Computed values

[r2SCAN+rVV10] glassy In2O3, reaction In-O + H2 → In-H + H-O of one molecule with one In-O bond, at one 2.24 Å bond picked as typical, with the attacked In bonded to 6 O, and the leaving O to 4 In at angles of 97°, 99° and 111° to the bond, in the product (remark: a learned potential made the glass; other bonds change too; reducing the cations instead may be far more favourable): internuclear distance r between the attacked indium and the leaving oxygen = 3.30 angstrom, In···H separation of the attacked centre and the guest molecule's attacking atom = 1.83 angstrom, interatomic distance between the reacting molecule's attacking H and the migrating H = 3.03 angstrom, distance between the leaving O and the transferred H = 0.99 angstrom